Within PET-OMAD-S (machine-learned potential), the (010) surface plane of Ir$_{3}$Mg$_{2}$Zr in Cmmm (13.4 Å thick) is found to have a surface formation energy of 2.22 J/m2.
Within r2SCAN, the (11-20) surface of Ir3Pt in R-3m (4.1 Å film) is found to have a surface formation energy of 2.84 J/m2.
Within r2SCAN, the (001) surface plane of Ba$_{3}$CaMg in Cmcm (9.3 Å thick) is found to have a surface formation energy of 0.35 J/m2.
Within r2SCAN, the (10-10) surface of Zr3RhCo2Ga3 in P-62m (6.0 Å film) is found to have a surface formation energy of 2.30 J/m2.